| compound | symmetry | case | functional | remark | result |
|---|---|---|---|---|---|
| bare Cu(111) surface | - | reaction RuO4 → RuO3* + O* at a full inhibitor layer of 1,2,4-triazole (bound by triazole → C2H2N3* + ½ H2; 5.4 per nm²), 1.48 nm² supercell | optB88-vdW//r2SCAN+rVV10 | not checked against measurements; the inhibitors move aside, over an unknown barrier; the top may be a constrained point on the way into the layer | transition-state energy relative to the separated reactants -0.17 eV; inhibitor-induced shift in transition-state energy (inhibited minus uninhibited surface, each at its best site) 1.73 eV |
| fluorinated monoclinic HfO₂(1̄11) surface at a F coverage of 18.3 nm⁻² | - | reaction Hf* + 4 F* + 3 Si(CH3)3(OCH3)(g) → Hf vacancy + HfF(OCH3)3(g) + 3 SiF(CH3)3(g) at a top Hf atom (originally bonded to already come out onto the surface, 6.3 Å from its site, and has 6 F), rebuilt surface, 1.31 nm² simulation cell | RPBE//r2SCAN+rVV10 | r2SCAN+rVV10 missed its lab check on which materials etch; the surface has many rebuilt forms, and lower ones may exist; the surface is metastable, as it has a lower form | overall reaction energy per atom removed 0.67 eV |
| Ru | P63/mmc | solute Si on the (0001) surface, unreconstructed, with the B step (close-packed, with a triangular microfacet), on the vicinal (01-19) surface with terraces 10.5 Å wide on average, between A and B steps in turn, one Si per 8.1 Å of step, with Si attached to the step as an adatom | DFT-PBEsol | - | z − z(unrelaxed step edge) -0.30 Å; Δx from the unrelaxed step edge (+x towards the lower terrace) 2.11 Å; shortest Si-Ru interatomic distance 2.36 Å |
| pristine am-Al₂O₃ surface | - | Al atom (bonded to 2 C and Cl, and to O of the surface) of intact adsorbed AlMe2Cl, coverage 0.90 × 10¹⁴ cm⁻² | PBEsol ΔSCF on r2SCAN+rVV10 geometries | its lab check passed, but had no case like this; one small patch, and a learned potential made the glass; its calibration, in a metal, may not carry over; at best metastable, as a reacted form is lower | aluminum 2p3/2 ionisation energy referred to the adsorbate-free surface's vacuum level after calibration against a single measured line 79.01 eV |
| zinc(II) oxide (ZnO) | P6₃mc | substitutional N solute on the O site at the (0001) growth fault (I1), charge state -1 | HSE06 on r2SCAN geometries | not checked against measurements | dopant segregation energy at the site closest to the fault plane, taken from the side of the polar fault with the lower dopant energy, negative values meaning segregation is favored -0.012 eV |
| bond-switch-generated a-SiO₂ of normal density | - | reaction Si-O + HF → Si-F + H-O of one molecule with one Si-O bond, site-averaged over 3 representative bonds | PBE0-D3(BJ) on r2SCAN+rVV10 geometries | barely checked against measurements; the glass is a bond-switching model; probably about 0.2 eV too low, to judge by coupled cluster on molecules | transition-state energy relative to the gas-phase molecule and pristine glass 1.29 eV; reaction barrier measured from the molecule's most stable state beside the bond 1.57 eV |
| titanium disilicide (TiSi₂) | Fddd | substitutional Cr on the Ti site (CrTi), lattice parameters ordered a < b < c | RPBE | not checked against measurements | defect formation energy relative to the lowest-energy Cr site at the Ti-rich limit where a native defect becomes spontaneous 0.00 eV; defect formation energy relative to the lowest-energy Cr site at the Si-rich limit where a native defect becomes spontaneous 0.00 eV; ΔEf relative to the most stable Cr site (midpoint chemical potentials) 0.00 eV |
| clean Mo(110) vs. a-Si₃N₄ bearing 4.3 NH₂/nm² and 4.3 NH/nm² | - | initial uptake of MoCl5 after the inhibitor (dimethylamino)trimethylsilane (100 Pa; a full layer wherever it stays), 10 Pa precursor partial pressure | transition-state theory on optB88-vdW//r2SCAN+rVV10 (no better than guessing on published processes) | r2SCAN+rVV10 missed its lab check on sticking probabilities; first steps on ideal surfaces, not a film's selectivity; one patch of a glass that a learned potential made; the slab has a lower form; this approach missed its lab check on selectivity; uptake on Mo(110) may be too high; uptake on Si3N4 may be too high | log10 of the uptake rate ratio of Mo(110) to Si₃N₄ at 250 °C 0.0; log10 of the uptake rate ratio of Mo(110) to Si₃N₄ at 400 °C 0.0; log10 of the uptake rate ratio of Mo(110) to Si₃N₄ at 550 °C 0.4 |
| glassy AlF₃ | - | ligand transfer F* + AlCl(CH3)2 → CH3* + AlFCl(CH3), which hands CH3 to a top Al atom (originally bonded to 5 F), 1.39 nm² surface cell | HSE06-D3(BJ)//r2SCAN+rVV10 | not checked against measurements; one site of one small amorphous model | adsorption energy before reaction (negative if bound) -2.13 eV; energy change of reaction, separated reactants to products after desorption -0.08 eV; final-state energy before desorption, relative to the separated reactants -1.82 eV; E_des of the gaseous product 1.74 eV |
| reaction 2 RuAl(s) + Ru(tmm)(CO)3(g) → Al2O3(s) + 3 Ru(s) + 11/2 C(s) + 3/2 CH4(g) | - | tmm: trimethylenemethane | RPBE//rev-vdW-DF2 | this method missed its lab check, putting depositions too far uphill | electronic energy of reaction -7.97 eV; reaction free energy at 200 °C with each gas at 1 bar -7.41 eV; reaction free energy at 300 °C with each gas at 1 bar -7.29 eV; reaction free energy at 400 °C with each gas at 1 bar -7.16 eV |
| InGaZnO₄ in the amorphous phase | - | Ga atom (bonded to 4 O; 3.88 Å from the defect) at interstitial H (charge -1; as H on metal; nearest metals Zn at 1.7 Å, Zn at 1.7 Å, Ga at 2.8 Å, Zn at 3.4 Å and Ga at 3.5 Å) | DFT (r2SCAN) | such values missed their lab check; a learned potential made the glass; usually not the lowest form at this charge; includes a lasting rearrangement of the glass | ⁷¹Ga QCC (C_Q) -11.3 MHz; electric-field-gradient (EFG) asymmetry η 0.62 |
| gaseous Ag(NEt2) | - | - | ωB97M-V//PBE0-D3(BJ) | - | ground-state spin multiplicity, M = 2S + 1 1 |